| crystal | case | method | remark | result |
|---|---|---|---|---|
| vacant N site near the boundary between SiO2 and GaN(1-100) | 0.6 Å into the GaN from interface 2, at a site bonded to 3 Ga + 1 Si | HISS | one site in one model; a metastable level in HSE06; the defect moves or rebonds away from this site; the same calculation in HSE06 missed its lab check | transition level above valence band of GaN (+1/0) 3.64 eV; transition level above valence band of GaN (0/-1) 3.67 eV |
| F occupying the oxygen site in amorphous 1:2:1 In-Ga-Zn oxide | charge -1, as a fluoride ion, with two electrons trapped near it, with F bonded to Ga at 2.09 Å, Zn at 2.09 Å, In at 2.26 Å, Zn at 2.45 Å | DFT (r2SCAN) | a learned potential made the glass; in a larger cell the conduction band may take its electrons; the ion has left its site, so it's more like an interstitial near a neutral vacancy | highest harmonic wavenumber of the defect's atoms, with the host held 373 cm-1; Bader charge of that F -0.81 e |
| V_N near the Si4O5N2/Si(001) interface | 0.6 Å into the Si from interface 1, at a site bonded to 3 Si | hybrid DFT (HSE06) | one site in one model; the carrier is trapped on other atoms nearby; this method missed its lab check | transition level above valence band of Si (+1/0) 0.06 eV; transition level below conduction band of Si (+1/0) 1.06 eV; transition level above valence band of amorphous Si4O5N2 (+1/0) 2.56 eV; transition level below conduction band of amorphous Si4O5N2 (+1/0) 3.44 eV; transition level above valence band of Si (0/-1) 0.43 eV; transition level below conduction band of Si (0/-1) 0.70 eV |
| AlMe3 adsorbed on α-quartz SiO2(0001) with 9.7 geminal silanols per nm² | coverage 0.70 per nm², intact | r2SCAN+rVV10 | this method missed its lab check; counts from the monomer, though the vapour can be largely dimers | adsorption energy (negative if bound) -1.05 eV |
| tetragonal (P42/nmc) HfO2 with Ce on 6.25% of the cation sites | clamped to the polar phase's (111) plane at +3% biaxial strain, in its own lowest orientation, one quasi-random Hf30Ce2O64 cell | r2SCAN+rVV10 | the tetragonal cell is distorted, and is tetragonal only on average | mean Bader charge of Ce 2.42 e; mean Bader charge of Hf 2.73 e; mean Bader charge of O -1.36 e |
| O interstitial in amorphous In-Ga-O (In:Ga = 2:1) | charge -2, as an oxide ion, with O bonded to Ga at 1.90 Å, In at 2.16 Å, In at 2.18 Å, In at 2.47 Å | DFT (r2SCAN) | a learned potential made the glass | highest harmonic wavenumber of the defect's atoms, with the host held 580 cm-1; Bader charge of that O -1.32 e |
| amorphous phase of In-Ga-Zn-O with 2:1:1 cation stoichiometry | metal with a share of the trapped electrons at interstitial H (charge -1; with two electrons trapped on metals) | HSE06 on r2SCAN geometries | such values missed their lab check, which had only other elements; a learned potential made the glass; most sites may ionize in a larger cell; some sites aren't minima in HSE06; most sites include a lasting rearrangement of the glass; most sites are probably less stable than at charge +1 | size of the quadrupole coupling C_Q of ¹¹⁵In (mean over 36 sites where that is In) 291 MHz; size of the quadrupole coupling C_Q of ¹¹⁵In (lowest of 36 sites where that is In) 125 MHz; size of the quadrupole coupling C_Q of ¹¹⁵In (highest of 36 sites where that is In) 541 MHz; scatter (1σ) of the size of the quadrupole coupling C_Q of ¹¹⁵In (over 36 sites where that is In) 99 MHz; size of the quadrupole coupling C_Q of ¹¹⁵In (mean over the 9 sites where it's bonded to 3 O) 348 MHz; size of the quadrupole coupling C_Q of ¹¹⁵In (mean over the 20 sites where it's bonded to 4 O) 278 MHz |
| protolytic elimination of HBr from TaBr5 + HI to form TaBr4I in the gas phase | - | PBE0-D3(BJ)//ωB97X-D3(BJ) | the same calculation in ωB97M-V missed its lab check on activation energies; the saddle lies below the separated products | activation enthalpy at 298 K (from separated reactants, singlet path) 7.1 kJ/mol |
| the Ca vacancy on Ca-terminated C15 Al2Ca(111) | top atoms shifted to the lowest form found in the cut's own cell | RPBE + transition-state theory with r2SCAN vibrations | the same calculation in r2SCAN missed its lab check on pure metals' adatoms; this form of the face wouldn't be stable in equilibrium | log10 of the defect's own diffusion coefficient in cm²/s at 300 °C -6.1 |
| a free-standing (100) film of 6 cation layers cut from rutile (P42/mnm) SnO2 | 2×1 cell, with 2 HF taken up on each face per 30 Å² cell | one-shot HSE06 on r2SCAN+rVV10 orbitals and geometries | not checked against measurements; sensitive to the arrangement of H | change in ionisation energy from the bare film (from the bulk band edge, mean of both faces) 0.08 eV |
| amorphous gallium zinc oxide with an atomic Ga:Zn ratio of 5:1 | O atom (bonded to 2 Ga and 1 Zn at 1.79 to 2.05 Å), defect-free, quenched sample 2 | LAK on r2SCAN geometries | such values missed their lab check; a learned potential made the glass | quadrupole coupling C_Q of ¹⁷O 4.96 MHz |
| hydroxylated anatase TiO2(001) with 4.7 terminal OH/nm² after adsorption of 0.8 HF/nm² | removal of one surface atom as H2O(g), 1.28 nm² cell | HSE06//r2SCAN+rVV10 | not checked against measurements; a rebuilt layer, which a real surface needn't reach; an upper bound | removal energy (at the easiest site found, with any ligands taken from the surface) 0.61 eV |